DFT results

Within r²SCAN+D3(BJ), an ultrathin sheet of monoclinic ordered Hf0.75Ti0.25SSe (#6) (1 monolayer) (remark: doubtful) is found to have an average electron effective mass of 0.51 m_e.
Within DFT-HSE06, rhombohedral AlZn3Sc4 (11-20) (#166) (9.4 Å slab) (remark: doubtful: it includes the strain energy of another functional's geometry) is found to have a γ_surf of 1.47 J m-2.
The (110) surface of MgGa2GeO6 (C2/c) (12.9 Å film) was studied in DFT (LDA), where its ionization energy equals 7.68 eV.
Within DFT-r2SCAN, indium incorporated on the silicon sublattice (site 4 of 4) in triclinic Sn4Si4CGe7 (#1) (1 of 8 replaced) is found to have a substitutional energy of 0.31 eV.
Within HISS, rhombohedral KIBr2 (#166) is found to have a calculated bandgap energy of 3.42 eV.
Germanium incorporated on the aluminum sublattice in orthorhombic Al2Ag3Au8 (#65) (1 of 4 replaced) was studied in DFT-r2SCAN, where its mean density of states in a window of roughly ±0.4 eV centred on E_F equals 0.303 states/eV per atom.
Silver incorporated on the germanium sublattice in rhombohedral MnK2GeF6 (#148) (1 of 4 replaced) was studied in DFT-r2SCAN (remark: doubtful: the cell's symmetry or starting geometry may have kept it from a lower structure), where its substitutional energy equals 0.56 eV.
The (0001) surface of Au2CuZn4 (R-3m) (6.8 Å film) was studied in DFT-r2SCAN, where its work function equals 4.01 eV.
Within DFT (LDA), the (11-20) surface of LaSF (P-6m2) (8.2 Å film) is found to have an E_vac − E_CBM of 3.74 eV.
Within DFT-r2SCAN, NbW2Mo3 (Cmmm) is found to have a mean density of states in a window of roughly ±0.2 eV centred on E_F of 0.445 states/eV per atom.
Within optB88-vdW, a (001)-oriented film of Ti3SiC (~12 Å thick, indexed on the ordered crystal's axes, outermost Ti replaced by Ta) is found to have a work function of 4.43 eV.
Within DFT (LDA), selenium incorporated on the chlorine sublattice (site 2 of 3) in triclinic MoSCl3 (#2) (1 of 24 replaced) is found to have a net spin magnetic moment per cell of 7 Bohr magnetons and a largest local spin magnetic moment μ_spin of 0.914 Bohr magnetons.
A neutral B interstitial in VW4O12 (I4/mmm) (34-atom cell) was studied in HSEsol, where its net spin magnetic moment per cell equals 3.334 Bohr magnetons and its largest local spin magnetic moment μ_spin equals 2.412 Bohr magnetons.
Na substituting for Nb (12-fold site) in Nb3B4 (C2/m) (1 in 15) was studied in r²SCAN+D3(BJ)-ATM, where its mean density of states in a window of roughly ±0.4 eV centred on E_F equals 0.213 states/eV per atom.
Within r²SCAN+D3(BJ), Bi substituting for W (site 1 of 3) in NbW3Se7Te (P3m1) (1 in 9) is found to have an a of 3.439 Å, a lattice parameter c of 26.01 Å, a mean distance between the dopant and its 6 nearest neighbours of 2.826 Å and a relative change in volume per atom of 3.755 %.
An ultrathin sheet of rhombohedral ErHCl (#166) (2 layers thick) was studied in rVV10, where its separation of the outermost nuclei along the surface normal equals 15.25 Å and its average interlayer spacing equals 9.068 Å.
Within DFT-r2SCAN, monoclinic Sr2TeH2 (#12) (remark: doubtful) is found to have an average electron effective mass of 0.40 m_e.
tetragonal Cu3Zr4 (110) (#139) (11.4 Å slab) was studied in DFT-PBEsol, where its work function equals 3.98 eV.
Within DFT-r2SCAN, vanadium incorporated on the cadmium sublattice in rhombohedral CdCN2 (cadmium carbodiimide) (#166) (dopant: V, 25%) is found to have a net spin magnetic moment per cell of 3 Bohr magnetons and a largest local spin magnetic moment μ_spin of 2.418 Bohr magnetons.
Within MGGAC, gallium incorporated on the aluminum sublattice in orthorhombic AlMgNO (#29) (dopant: Ga, 12.5%) is found to have a calculated largest energy gap near the Fermi level of 3.831 eV and a calculated energy gap between occupied and unoccupied states of 3.831 eV.
Within DFT-r2SCAN, the (100) surface of Y2Pd2In (P4/mbm) (11.5 Å film) is found to have a mean density of states in a window of roughly ±0.2 eV centred on E_F of 0.562 states/eV per atom.
orthorhombic NpNaCO5 (#31) was studied in LDA+U, where its largest local spin magnetic moment μ_spin equals 1.535 Bohr magnetons.
Within HISS, hexagonal Al3PdTa2 (10-10) (#194) (13.4 Å slab) is found to have a mean density of states in a window of roughly ±0.2 eV centred on E_F of 0.364 states/eV per atom.
Within MACE-MPA-0 (machine-learned potential), orthorhombic Al3Ni5 (#55) is found to have a ΔH_f of -0.56 eV/atom.
monoclinic AlGaBAs3 (010) (#8) (7.5 Å slab) was studied in DFT-HSE06, where its ionization energy equals 5.50 eV.
orthorhombic Ga2NiIr2Zr3Mg (#38) was studied in DFT-r2SCAN, where its mean density of states in a window of roughly ±0.4 eV centred on E_F equals 0.529 states/eV per atom.
As measured, BiFeO3 (R3c) has an ordered moment of 3.8 μB (for Fe, approximate). rhombohedral bismuth iron oxide (#161) was studied in rSCAN, where its largest local spin magnetic moment μ_spin equals 3.949 Bohr magnetons.
Within GFN1-xTB (tight binding), antimony incorporated on the selenium sublattice (next to 3 Nb) in trigonal MoNbS2Se2 (#156) (1 of 8 replaced) (remark: doubtful: it relaxed to a cell whose proportions differ from the given one's by over 8%) is found to have a mean density of states in a window of roughly ±0.4 eV centred on E_F of 0.625 states/eV per atom.
Within MACE-MPA-0 (machine-learned potential), tetragonal ordered AlP0.25As0.5Sb0.25 (#121) is found to have an elastic stiffness c44 of 48.90 GPa, an isotropic Poisson ratio (VRH) of 0.298, an empirical Vickers hardness estimate of 5.419 GPa, a polycrystalline P-wave velocity of 5.920 km/s, an aggregate shear-wave velocity V_S of 3.174 km/s and a θ_D from elastic constants of 366.3 K.
O substituting for S (next to 1 Mn and 2 Nb) in a sheet of NbMn2S6 (1 in 18) was studied in DFT-r2SCAN, where its mean density of states in a window of roughly ±0.4 eV centred on E_F equals 0.283 states/eV per atom, its spin polarization near the Fermi level equals -34.96 % and its largest local spin magnetic moment μ_spin equals 2.970 Bohr magnetons.
Within PET-MAD-S 1.6 (machine-learned potential), monoclinic TiZrTe3 (#11) is found to have a ΔH_f of -0.97 eV/atom.
Within DFT-HSE06, tetragonal MoCs2OBr5 (#107) is found to have an atomic volume of 36.2 A^3/atom.